DFT results

InGaZnO4 in the amorphous phase, Zn atom (bonded to 4 O; to 5 O without the defect; 2.57 Å from the defect) at an O vacancy (charge +2; the missing O was bonded to 2 In and 2 Zn; nearest metals Zn at 2.1 Å, In at 2.3 Å, In at 2.4 Å, Zn at 2.6 Å and Ga at 3.2 Å) by r2SCAN meta-GGA (remark: not checked against measurements; a learned potential made the glass; without the cell's charged background, about 0.2 eV higher per unit of positive charge; with the core hole its sign may differ) -> initial-state Zn 1s core-level binding energy shift relative to the Zn average in the defect-free film -0.19 eV, ΔEB(Zn 1s, initial state) with respect to the same site in the defect-free cell 0.41 eV
amorphous Ga-Zn oxide (Ga:Zn = 1:5), Zn atom (bonded to 4 O; 2.39 Å from the defect) at interstitial H (charge +1; as a hydroxyl; nearest metals Zn at 2.4 Å, Zn at 2.6 Å, Zn at 2.6 Å, Zn at 3.0 Å and Ga at 3.0 Å) by r2SCAN meta-GGA (remark: not checked against measurements; a learned potential made the glass; without the cell's charged background, about 0.2 eV higher per unit of positive charge; with the core hole its sign may differ) -> initial-state Zn 1s core-level binding energy shift relative to the Zn average in the defect-free film -0.04 eV, ΔEB(Zn 1s, initial state) with respect to the same site in the defect-free cell 0.49 eV
a-InGaZnO (In:Ga:Zn = 1:3:2), Zn atom (bonded to 4 O; 2.77 Å from the defect) at an O vacancy holding one H (charge -1; as H on metal; the missing O was bonded to 1 Ga and 3 Zn; nearest metals Ga at 1.6 Å, Zn at 1.6 Å, Ga at 2.0 Å, Ga at 3.2 Å and Ga at 3.3 Å) by r2SCAN meta-GGA (remark: not checked against measurements; a learned potential made the glass; it may ionize in a larger cell; metals trap two of the electrons, and in HSE06 such forms are almost never as stable as charge +1; without the cell's charged background, about 0.2 eV higher per unit of positive charge; with the core hole its sign may differ) -> initial-state Zn 1s core-level binding energy shift relative to the Zn average in the defect-free film 0.56 eV, ΔEB(Zn 1s, initial state) with respect to the same site in the defect-free cell 0.02 eV
amorphous In-Zn oxide (In:Zn = 1:3), Zn atom (bonded to 4 O; 2.62 Å from the defect) at interstitial H (charge +1; as a hydroxyl; nearest metals Zn at 2.5 Å, Zn at 2.5 Å, Zn at 2.6 Å, Zn at 2.6 Å and Zn at 2.6 Å) by r2SCAN meta-GGA (remark: not checked against measurements; a learned potential made the glass; includes a lasting rearrangement of the glass; without the cell's charged background, about 0.2 eV higher per unit of positive charge; with the core hole its sign may differ) -> initial-state Zn 1s core-level binding energy shift relative to the Zn average in the defect-free film -0.05 eV, ΔEB(Zn 1s, initial state) with respect to the same site in the defect-free cell 0.22 eV
amorphous In-Zn-O with In:Zn = 1:2, Zn atom (bonded to 4 O; 3.45 Å from the defect) at interstitial H (charge +1; as a hydroxyl; nearest metals Zn at 2.4 Å, Zn at 2.6 Å, Zn at 2.6 Å, In at 2.7 Å and In at 2.8 Å) by r2SCAN meta-GGA (remark: not checked against measurements; a learned potential made the glass; without the cell's charged background, about 0.2 eV higher per unit of positive charge; with the core hole its sign may differ) -> initial-state Zn 1s core-level binding energy shift relative to the Zn average in the defect-free film 0.06 eV, ΔEB(Zn 1s, initial state) with respect to the same site in the defect-free cell 0.09 eV
a-InGaZnO (In:Ga:Zn = 1:1:2), Zn atom (bonded to 4 O and 1 H; to 5 O without the defect; 1.62 Å from the defect) at an O vacancy holding one H (charge -1; as H on metal; the missing O was bonded to 1 Ga and 2 Zn; nearest metals Zn at 1.6 Å, Zn at 1.9 Å, Ga at 2.0 Å, Zn at 2.9 Å and Ga at 3.3 Å) by r2SCAN meta-GGA (remark: not checked against measurements; a learned potential made the glass; it may ionize in a larger cell; metals trap two of the electrons, and in HSE06 such forms are almost never as stable as charge +1; without the cell's charged background, about 0.2 eV higher per unit of positive charge; with the core hole its sign may differ) -> initial-state Zn 1s core-level binding energy shift relative to the Zn average in the defect-free film -0.14 eV, ΔEB(Zn 1s, initial state) with respect to the same site in the defect-free cell 0.48 eV
amorphous In-Ga-Zn oxide (In:Ga:Zn = 2:1:2), Zn atom (bonded to 4 O; 2.86 Å from the defect) at interstitial H (charge -1; as a hydroxyl; nearest metals Zn at 2.6 Å, In at 2.7 Å, In at 2.7 Å, Zn at 2.9 Å and In at 2.9 Å) by r2SCAN meta-GGA (remark: not checked against measurements; a learned potential made the glass; it may ionize in a larger cell; metals trap two of the electrons, and in HSE06 such forms are almost never as stable as charge +1; without the cell's charged background, about 0.2 eV higher per unit of positive charge; with the core hole its sign may differ) -> initial-state Zn 1s core-level binding energy shift relative to the Zn average in the defect-free film -0.14 eV, ΔEB(Zn 1s, initial state) with respect to the same site in the defect-free cell 0.01 eV
amorphous In-Ga-Zn oxide (In:Ga:Zn = 2:2:1), Zn atom (with a share of the trapped electrons; neighbours O at 2.02, 2.09 and 2.22 Å; nearest metal Zn at 2.50 Å; 5.04 Å from the defect) at interstitial H (charge -1; as a hydroxyl; nearest metals Ga at 2.4 Å, Zn at 2.6 Å, Zn at 2.6 Å, In at 2.8 Å and Ga at 2.9 Å) by r2SCAN meta-GGA (remark: not checked against measurements; a learned potential made the glass; it may ionize in a larger cell; metals trap two of the electrons, and in HSE06 such forms are almost never as stable as charge +1; without the cell's charged background, about 0.2 eV higher per unit of positive charge; with the core hole its sign may differ) -> initial-state Zn 1s core-level binding energy shift relative to the Zn average in the defect-free film 0.63 eV, ΔEB(Zn 1s, initial state) with respect to the same site in the defect-free cell -0.08 eV
a-InGaZnO (In:Ga:Zn = 5:1:3), Zn atom (bonded to 5 O; 3.82 Å from the defect) at an O vacancy holding two H (charge +2; as one H on metal and a hydroxyl; the missing O was bonded to 3 In and 1 Ga; nearest metals Ga at 1.8 Å, In at 2.3 Å, In at 2.3 Å, In at 2.3 Å and In at 3.5 Å) by r2SCAN meta-GGA (remark: not checked against measurements; a learned potential made the glass; without the cell's charged background, about 0.2 eV higher per unit of positive charge; with the core hole its sign may differ) -> initial-state Zn 1s core-level binding energy shift relative to the Zn average in the defect-free film -0.02 eV, ΔEB(Zn 1s, initial state) with respect to the same site in the defect-free cell 0.10 eV
a-InGaZnO (In:Ga:Zn = 4:1:1), Zn atom (bonded to 4 O and 1 H; to 4 O without the defect; 2.24 Å from the defect) at interstitial H (charge -1; as H on metal; nearest metals In at 1.8 Å, In at 2.1 Å, Zn at 2.2 Å, Zn at 2.8 Å and Ga at 3.0 Å) by r2SCAN meta-GGA (remark: not checked against measurements; a learned potential made the glass; the structure isn't a minimum in HSE06; usually not the lowest form at this charge; without the cell's charged background, about 0.2 eV higher per unit of positive charge; with the core hole its sign may differ) -> initial-state Zn 1s core-level binding energy shift relative to the Zn average in the defect-free film 0.41 eV, ΔEB(Zn 1s, initial state) with respect to the same site in the defect-free cell 0.01 eV
amorphous Ga-Zn oxide (Ga:Zn = 1:2), Zn atom (bonded to 4 O; 3.95 Å from the defect) at an O vacancy holding one H (charge -1; as H on metal; the missing O was bonded to 1 Ga and 3 Zn; nearest metals Zn at 1.5 Å, Zn at 1.6 Å, Zn at 1.8 Å, Zn at 2.0 Å and Zn at 3.3 Å) by r2SCAN meta-GGA (remark: not checked against measurements; a learned potential made the glass; metals trap two of the electrons, and in HSE06 such forms are almost never as stable as charge +1; without the cell's charged background, about 0.2 eV higher per unit of positive charge; with the core hole its sign may differ) -> initial-state Zn 1s core-level binding energy shift relative to the Zn average in the defect-free film -0.01 eV, ΔEB(Zn 1s, initial state) with respect to the same site in the defect-free cell 0.16 eV
amorphous In-Ga-Zn oxide (In:Ga:Zn = 5:1:6), Zn atom (bonded to 4 O; 3.29 Å from the defect) at interstitial H (charge +1; as a hydroxyl; nearest metals Zn at 2.5 Å, Zn at 2.6 Å, In at 2.7 Å, In at 3.0 Å and Zn at 3.3 Å) by r2SCAN meta-GGA (remark: not checked against measurements; a learned potential made the glass; without the cell's charged background, about 0.2 eV higher per unit of positive charge; with the core hole its sign may differ) -> initial-state Zn 1s core-level binding energy shift relative to the Zn average in the defect-free film 0.07 eV, ΔEB(Zn 1s, initial state) with respect to the same site in the defect-free cell 0.03 eV
a-InGaZnO (In:Ga:Zn = 1:2:1), Zn atom (bonded to 4 O; 3.98 Å from the defect) at interstitial H (charge +1; as a hydroxyl; nearest metals In at 2.7 Å, Ga at 2.9 Å, In at 2.9 Å, Ga at 3.2 Å and Ga at 3.3 Å) by r2SCAN meta-GGA (remark: not checked against measurements; a learned potential made the glass; includes a lasting rearrangement of the glass; without the cell's charged background, about 0.2 eV higher per unit of positive charge; with the core hole its sign may differ) -> initial-state Zn 1s core-level binding energy shift relative to the Zn average in the defect-free film -0.12 eV, ΔEB(Zn 1s, initial state) with respect to the same site in the defect-free cell 0.04 eV